Computed values

Task: estimate the transition-state theory on HSE06-D3(BJ)//r²SCAN+rVV10 result for MoO2Cl2 adsorbed on a full inhibitor layer of butyltrihydroxysilane (bound by Si(nBu)(OH)3 + OH* → SiC4H11O3* + H2O; 3.6 per nm²), less one molecule per cell, on a-Al2O3 with a surface OH coverage of 7.2 per nm² (surface cell area 1.11 nm², p = 10 Pa) (remark: not checked against measurements; one patch of a glass that a learned potential made; the reference layer relaxed to a lower form; the slab has a lower form; with estimated vibrations).
Answer: log10 of the equilibrium fractional coverage by the intact molecule, ignoring reactions (400 °C) -6.2

Q: What does transition-state theory on r²SCAN+rVV10 give for 1-hexyne adsorbed on bare Cu(111) (0.88 nm² cell, gas at 10 Pa)?
A: The log10 of the equilibrium fractional coverage by the intact molecule, ignoring reactions (250 °C) is 0.0.

Q: What does transition-state theory on r²SCAN+rVV10 give for tricarbonyl(trimethylenemethane)ruthenium adsorbed on a full inhibitor layer of aniline (bound by aniline → C6H6N* + ½ H2; 2.0 per nm²) on pristine Co(0001) (surface cell area 1.47 nm², p = 10 Pa) (remark: not checked against measurements; it binds more strongly between the inhibitors; rates may be too high at low temperature; the inhibitors move aside, over an unknown barrier; with estimated vibrations)?
A: The log10 of the equilibrium fractional coverage by the intact molecule, ignoring reactions (250 °C) is -7.9.

Q: What does transition-state theory on r²SCAN+rVV10 give for (cyclopentadienyl)tris(dimethylamido)hafnium adsorbed on a full inhibitor layer of acetic acid (bound by AcOH + OH* → C2H3O2* + H2O; 6.7 per nm²), less one molecule per cell, on amorphous HfO2 with 6.7 OH per nm² (1.19 nm² cell, gas at 10 Pa) (remark: not checked against measurements; a better pose may have been missed; one patch of a glass that a learned potential made; with estimated vibrations)?
A: The log10 of the equilibrium fractional coverage by the intact molecule, ignoring reactions (250 °C) is -8.6.

Task: estimate the transition-state theory on optB88-vdW//r²SCAN+rVV10 result for tricarbonyl(trimethylenemethane)ruthenium adsorbed on a full inhibitor layer of ethanol (bound by EtOH → C2H5O* + ½ H2; 5.7 per nm²) on bare Ru(0001) (1.57 nm² cell, gas at 10 Pa) (remark: not checked against measurements; it binds more strongly between the inhibitors; rates may be too high at low temperature; with estimated vibrations).
Answer: log10 of the equilibrium fractional coverage by the intact molecule, ignoring reactions (250 °C) -9.0

Task: estimate the transition-state theory on rev-vdW-DF2//r²SCAN+rVV10 result for Mo(CO)6 adsorbed on a full inhibitor layer of N,N-dimethylaniline (bound by PhNMe2 → C8H10N* + ½ H2; 2.0 per nm²), less one molecule per cell, on pristine W(110) (surface cell area 1.48 nm², p = 10 Pa) (remark: not checked against measurements; the adsorbed molecule has taken so much charge that it has all but reacted; with estimated vibrations).
Answer: log10 of the equilibrium fractional coverage by the intact molecule, ignoring reactions (250 °C) 0.0

Task: estimate the transition-state theory on ωB97M-V//r²SCAN+rVV10 result for benzenethiol adsorbed on a-SiO2 with a surface OH coverage of 4.1 per nm² (surface cell area 1.45 nm², p = 10 Pa) (remark: not checked against measurements; one patch of a glass that a learned potential made; the slab has a lower form).
Answer: log10 of the equilibrium fractional coverage by the intact molecule, ignoring reactions (250 °C) -4.7

Q: What does transition-state theory on optB88-vdW//r²SCAN+rVV10 give for MoCl5 adsorbed on a full inhibitor layer of aniline (bound by aniline → C6H6N* + ½ H2; 2.6 per nm²) on pristine Mo(110) (surface cell area 1.54 nm², p = 10 Pa) (remark: not checked against measurements; each molecule is taken to wait as the bound ion; the adsorbed precursor is ionized, so this holds only at about one per cell; with estimated vibrations)?
A: The log10 of the equilibrium fractional coverage by the intact molecule, ignoring reactions (400 °C) is 0.0.